Relaxed structures from a DFT study of these cases:
- the reaction Hf* + CO(g) → Hf(CO)* at a top Hf atom (originally bonded to 6 F; already out on the surface, 6.3 Å from its lattice site) on fluorinated monoclinic HfO2(-111), with 18.3 F per nm²
- the reaction Hf(CO)* + 4 F* → Hf vacancy + HfF4(CO)(g) at a top Hf atom (originally bonded to 6 F; already out on the surface, 6.3 Å from its lattice site) on fluorinated monoclinic HfO2(-111), with 18.3 F per nm²
- the reaction Hf* + 4 F* → Hf vacancy + HfF4(g) at a top Hf atom (originally bonded to 6 F; already out on the surface, 6.3 Å from its lattice site) on fluorinated monoclinic HfO2(-111), with 18.3 F per nm²
- the reaction Hf* + 4 F* + CO(g) → Hf vacancy + HfF4(CO)(g) at a top Hf atom (originally bonded to 6 F; already out on the surface, 6.3 Å from its lattice site) on fluorinated monoclinic HfO2(-111), with 18.3 F per nm²
- a top Hf atom (originally bonded to 6 F; already out on the surface, 6.3 Å from its lattice site) carrying 1 CO on fluorinated monoclinic HfO2(-111), with 18.3 F per nm²

They can include metastable forms and reference structures, such as a clean host or a free molecule. Learned potentials proposed many of the starting structures, and made any amorphous part.

A slab (CF48Hf36O49), relaxed in r2SCAN+rVV10 with the first 48 atoms held:
134
Lattice="11.8704 0 0 -4.9449 11.0328 0 0 0 30" pbc="T T F"
F 9.338 1.95 6.002
F 3.736 5.632 6
F -1.868 9.308 6
F 6.496 1.331 6.55
F 0.893 5.012 6.549
F 7.156 8.689 6.55
F 2.478 2.904 6.79
F 8.741 6.584 6.793
F 3.136 10.257 6.793
F -0.059 2.375 6.91
F 6.208 6.051 6.912
F 0.603 9.726 6.913
F 7.902 3.656 7.112
F 2.297 7.333 7.113
F -3.308 11.009 7.113
F 10.588 0.273 7.436
F 4.982 3.952 7.436
F -0.624 7.63 7.437
O 4.238 0.622 7.831
Hf 9.644 2.478 7.787
O -1.368 4.301 7.831
Hf 4.039 6.155 7.787
O 4.898 7.978 7.832
Hf -1.566 9.832 7.787
Hf 6.326 0.195 8.047
Hf 0.721 3.875 8.045
Hf 6.986 7.552 8.046
Hf 3.796 2.488 8.232
Hf -1.809 6.166 8.234
Hf 4.457 9.844 8.233
F 8.348 0.873 8.5
F 2.743 4.551 8.499
F -2.862 8.229 8.502
Hf 0.484 0.349 8.714
Hf 6.749 4.027 8.713
Hf 1.143 7.705 8.713
F 1.806 2.053 8.871
O 5.873 2.157 8.941
F 8.072 5.729 8.873
O 0.267 5.835 8.941
F 2.467 9.407 8.875
O 6.533 9.512 8.942
O -0.677 2.062 9.205
O 5.588 5.74 9.205
O -0.017 9.419 9.206
O 8.494 3.226 9.455
O 2.889 6.904 9.455
O -2.716 10.583 9.456
O 3.786 2.92 10.191
O -1.796 6.561 10.175
O 4.484 10.3 10.162
O 6.588 0.209 10.474
O 0.998 3.845 10.508
O 7.279 7.555 10.474
O 0.213 0.257 10.806
O 6.484 3.947 10.812
O 0.869 7.617 10.814
Hf 5.458 2.005 11.113
Hf -0.069 5.64 11.106
Hf 6.155 9.313 11.072
O 4.87 7.771 11.181
O 4.198 0.421 11.265
Hf -0.267 2.301 11.26
O -1.374 4.082 11.328
Hf 5.966 5.989 11.28
Hf 0.363 9.676 11.3
Hf 8.544 3.499 11.523
Hf 2.92 7.133 11.5
O -1.584 9.039 11.541
Hf -2.677 10.854 11.499
O 9.651 1.689 11.6
O 4.043 5.357 11.556
Hf 8.341 0.126 11.687
Hf -2.846 7.458 11.711
Hf 2.761 3.787 11.843
O 8.006 5.543 12.027
O 2.411 9.239 11.968
O 1.752 1.832 12.071
O 7.225 1.914 12.281
O 1.669 5.589 12.27
O -3.976 9.257 12.315
O -1.155 6.543 12.634
O 5.09 10.165 12.628
O 4.457 2.847 12.706
F -0.236 2.5 13.343
O 5.952 6.313 13.352
O 0.445 9.981 13.37
O 3.442 7.558 13.511
O 8.714 3.667 13.63
O -2.283 10.888 13.602
O 8.05 0.027 13.881
O -3.222 7.328 13.863
O 2.324 3.623 14.007
Hf 7.665 5.385 14.123
F 0.884 7.425 14.05
Hf 2.186 9.142 14.062
O 0.188 0.013 14.219
Hf 1.452 1.632 14.259
F -0.045 4.973 14.317
Hf -3.496 9.343 14.448
Hf 7.683 2.107 14.45
O 6.428 3.778 14.521
F 6.212 8.695 14.53
Hf 5.195 10.699 14.54
F 5.669 1.289 14.646
Hf -1.18 6.815 14.599
Hf 4.484 3.343 14.778
F 9.749 1.586 14.885
Hf 4.796 7.036 14.913
O 3.951 5.262 14.975
O -1.488 8.763 15.009
Hf 1.807 5.446 15.054
Hf -0.668 10.635 15.103
F 3.348 1.616 15.192
F 3.948 9.209 15.351
F 9.33 5.55 15.464
F 6.621 6.199 15.731
F 1.176 9.668 15.728
F 0.679 2.171 15.909
F 2.706 7.165 15.85
F -2.833 10.718 15.908
F 0.138 6.493 16.137
F 7.663 1.947 16.342
F 7.849 8.603 16.367
F 5.851 10.41 16.537
F 4.751 3.139 16.651
F 1.863 4.497 16.653
F 5.145 7.715 16.975
F -0.505 10.986 16.96
Hf 6.46 8.916 17.894
C -3.81 10.743 18.433
O 1.798 0.552 18.747
F 7.484 7.781 18.99
F 5.414 9.75 19.218
